Simulation summary

(010)-oriented Nd₄SnBiON surface (space group Pmn2₁) by DFT-r2SCAN => r2SCAN energy change on adsorption of NH₃ without dissociation -0.98 eV
Ta₂MnAl₃ (space group R-3m) by DFT-r2SCAN => magnetic moment 0.00 μB/atom
KAl₂O₂N (space group Amm2) by r²SCAN+rVV10 => volume per atom 12.4 Å3/atom
GeSi₇ (space group R-3m) by the study of doping limits (r²SCAN, against HSE06's band edges) => n-type Fermi-level limit below E_C -1.19 eV, p-type doping limit above the VBM -1.44 eV
(001)-oriented YBi₂CuO₄Br₂ surface (space group I-4m2), slab: large by the study of adsorption in HSE06+D4 (starting from r²SCAN's structures) => energy of adsorption of CO from the D4-corrected HSE06 hybrid functional -0.92 eV
Co2Ni3Pt9 (space group P2/m), (001) surface by DFT-r2SCAN (remark: on (001), next to Pt) => activation barrier E_a for dissociative adsorption of H₂O(g) calculated with the r2SCAN functional 0.95 eV, r²SCAN barrier height ΔE‡ for dissociating adsorbed H₂O 1.18 eV, E_TS for H₂O dissociation in r2SCAN 0.95 eV, H₂O dissociated-state energy with the fragments next to each other (r2SCAN meta-GGA) 0.91 eV
CaCu3Al2 (space group Cmmm), (110) surface by the study of adsorption in HSE06 (starting from r²SCAN's structures) => HSE06 adsorption energy of H -0.52 eV, HSE06 adsorption energy of N -1.10 eV, HSE06 adsorption energy difference ΔE_H* − ΔE_N* 0.58 eV
Ni₆CuZnN₂ (space group Pm-3m) by DFT-PBEsol => B_0 228 GPa
TlTiTaO6 (space group P21/c), (100) surface by r²SCAN+U => surface energy per unit area 1.01 J m-2
B11 TiAg (space group P4/nmm) by DFT-r2SCAN => theoretical density 7.66 g cm⁻³, formation energy with respect to competing phases 24 meV per atom, E_coh per atom 3.81 eV per atom, density of states at the Fermi level 0.56 per eV per atom
(110)-oriented Cu₃MnS₄ surface (space group P-43m) by DFT-r2SCAN => surface energy per unit area 0.56 J m-2
Sc₅O₄N₂ (space group P-3m1) by DFT-r2SCAN => B_0 177 GPa
BaDyCuSe₃ (space group Cmcm) by r²SCAN+rVV10 => B_0 54 GPa
(21-30)-oriented MoTe surface (space group P6₃/m) by DFT (LDA) => surface energy per unit area 0.05 J m-2
ScPtP (space group F-43m) by DFT-r2SCAN => ΔE_f -1.24 eV per atom
Fe₃InN (space group Pm-3m) by DFT-r2SCAN => theoretical density 8.11 g cm⁻³, formation energy with respect to competing phases 92 meV per atom, E_coh per atom 4.22 eV per atom, density of states at the Fermi level 0.17 per eV per atom
(110)-oriented Ba₂P₂S₆ surface (space group P2₁/c) by r²SCAN+rVV10 => ionization energy 5.79 eV
KBe6IBr12 (space group R-3) by r²SCAN+rVV10 => B_0 12 GPa
NdScGe (space group I4/mmm) by DFT-r2SCAN => ΔE_f -0.84 eV per atom
Ti3Cd2B4 (space group P-3m1) by r²SCAN+rVV10 => ΔE_f -0.77 eV per atom
BaAl2Se4 (space group Cccm) by r²SCAN+rVV10 => self-trapping energy for holes 0.02 eV, self-trapped hole (STH) level above E_v 0.46 eV
Ta3Ir4Ga (space group C2/m) by DFT (LDA) => shear modulus of elasticity 100 GPa, Young's modulus (Y) 271 GPa
(110)-oriented ScAg₁₂ surface (space group Im-3) by DFT-r2SCAN => surface energy per unit area 0.89 J m-2
Zr₄SeS₇ (space group P3m1) by DFT-r2SCAN => volume per atom 24.4 Å3/atom